* O-vacancy defect near the interface of an amorphous ZrO$_2$ film on amorphous SiO$_2$, 0.3 Å into the amorphous ZrO2 from interface 1, total charge +2, reaction: H in the O vacancy + H on a nearby anion → the vacancy + H2: r²SCAN + transition-state theory with a kT/h prefactor (remark: one path at one site in one model; the reactants have a lower arrangement; not checked against measurements) log10 of the forward rate constant (s⁻¹) from the ZPE-corrected barrier at 125 °C -6.6, log10 of the forward rate constant (s⁻¹) from the ZPE-corrected barrier at 400 °C 1.6
* O vacancy near the interface of amorphous HfO$_2$ on monolayer WS$_2$, 3.2 Å into the amorphous HfO2 from interface 1, total charge +1, reaction: H in the O vacancy → the vacancy + H on a nearby anion: HISS + transition-state theory with a kT/h prefactor (remark: one path at one site in one model; not checked against measurements) log10 of the forward rate constant (s⁻¹) from the ZPE-corrected barrier at 125 °C -19.9, log10 of the forward rate constant (s⁻¹) from the ZPE-corrected barrier at 400 °C -6.3